the trigonal SrMg2Bi2 (0001)/cubic HfO2 (111) interface was studied in r2SCAN+rVV10 with HSE06 band edges, where its valence-band edge of SrMg2Bi2 above that of HfO2 equals 4.88 eV and its conduction-band edge of SrMg2Bi2 above that of HfO2 equals 0.01 eV.

the tetragonal CuAlS2 (110)/cubic BeSe (110) interface was studied in r2SCAN+rVV10 with dielectric-dependent hybrid r2SCAN band edges, where its valence-band edge of CuAlS2 above that of BeSe equals 0.29 eV.

Within r2SCAN+rVV10 with HSE06 band edges, F-43m BN(110) on Fm-3m RaF2(110) is found to have a valence-band edge of BN above that of RaF2 of 2.51 eV and a conduction-band edge of BN above that of RaF2 of 0.50 eV.

Within r2SCAN+rVV10 with HSE06 band edges, the monoclinic GdTaO4 (001)/orthorhombic GeF2 (100) interface (remark: 4f levels left out) is found to have a valence-band edge of GdTaO4 above that of GeF2 of -1.39 eV and a conduction-band edge of GdTaO4 above that of GeF2 of -0.93 eV.

Within r2SCAN+rVV10 with HSE06 band edges, the cubic PbTiO3 (100)/TiO2 (112) (I4_1/amd) interface is found to have a valence-band edge of PbTiO3 above that of TiO2 of 2.83 eV and a conduction-band edge of PbTiO3 above that of TiO2 of 1.95 eV.

Within r2SCAN+rVV10 with HSE06 band edges, the hexagonal CdSe (10-10)/hexagonal BeO (11-20) interface is found to have a valence-band edge of CdSe above that of BeO of 2.70 eV and a conduction-band edge of CdSe above that of BeO of -5.44 eV.

the tetragonal CuGaSe2 (103)/tetragonal CuInS2 (103) interface, coincidence cell 3 was studied in r2SCAN+rVV10 with HSE06 band edges (remark: not checked against measurements), where its valence-band edge of CuGaSe2 above that of CuInS2 equals 0.23 eV and its conduction-band edge of CuGaSe2 above that of CuInS2 equals 0.41 eV.

the tetragonal AlInP2 (001) [zincblende (100)]/tetragonal K2MgH4 (001) interface was studied in r2SCAN+rVV10 with HSE06 band edges, where its valence-band edge of AlInP2 above that of K2MgH4 equals 1.33 eV and its conduction-band edge of AlInP2 above that of K2MgH4 equals -1.08 eV.